Calculated properties

aluminum nitride (AlN), Zn–vacancy complex (ZnAl–VN), overall spin moment 1 μB when the defect charge is +1, 0 μB when it is 0 by r2SCAN (remark: such values missed their lab check) -> Franck–Condon energy EFC in final charge state +1, from the ground-state geometry of initial charge state 0 0.96 eV, Huang–Rhys factor on the q = +1 potential energy surface, starting from the q = 0 structure 31, energy of the effective phonon mode at charge +1, 1D configuration coordinate for the +1/0 transition 26 meV, Franck–Condon energy EFC in final charge state 0, from the ground-state geometry of initial charge state +1 1.12 eV, Huang–Rhys factor on the q = 0 potential energy surface, starting from the q = +1 structure 30, energy of the effective phonon mode at charge 0, 1D configuration coordinate for the +1/0 transition 32 meV
HZO (HfZrO4) in Pc, #7, Ta–H complex (Ta_{Hf}–H_{i}), net magnetization 1 μB (q = -1), 0 μB (q = -2), metastable geometry for q = -2 by r2SCAN (remark: such values missed their lab check) -> Franck–Condon energy EFC in final charge state -1, from the ground-state geometry of initial charge state -2 1.17 eV, Huang–Rhys factor on the q = -1 potential energy surface, starting from the q = -2 structure 50, energy of the effective phonon mode at charge -1, 1D configuration coordinate for the -1/-2 transition 19 meV, energy of the effective phonon mode at charge -2, 1D configuration coordinate for the -1/-2 transition 21 meV
silicon (Si), Ga–Mn complex (Ga_{Si}–Mn_{i}), overall spin moment 5 μB when the defect charge is +1, 4 μB when it is 0 by DD-r²SCAN (remark: such values missed their lab check) -> Franck–Condon energy EFC in final charge state +1, from the ground-state geometry of initial charge state 0 0.08 eV, Huang–Rhys factor on the q = +1 potential energy surface, starting from the q = 0 structure 3.3, energy of the effective phonon mode at charge +1, 1D configuration coordinate for the +1/0 transition 24 meV, Franck–Condon energy EFC in final charge state 0, from the ground-state geometry of initial charge state +1 0.07 eV, Huang–Rhys factor on the q = 0 potential energy surface, starting from the q = +1 structure 3.0, energy of the effective phonon mode at charge 0, 1D configuration coordinate for the +1/0 transition 24 meV